Computed values

Crystal & Symmetry & Method & Longitudinal acoustic velocity (polycrystalline average) [km s⁻¹] & Polycrystalline shear wave velocity [km s⁻¹] & Debye temperature derived from elastic moduli [K] \\
\hline
AlGa$_{3}$AsSb$_{3}$ & Pmm2, orthorhombic & PET-MAD-S 1.6 (machine-learned potential) & 4.340 & 2.502 & 274.5 \\
BaTiMnSb$_{2}$O & Pmmm, orthorhombic & PBEsol & 4.209 & 2.294 & 273.2 \\
ScZrW$_{4}$ & F$\bar{4}$3m, cubic & PET-OMAD-S (machine-learned potential) & 4.736 & 2.372 & 301.7 \\
K$_{3}$Sc$_{3}$TeSe$_{5}$ & Cm, monoclinic & HSE06 & 4.369 & 2.563 & 281.2 \\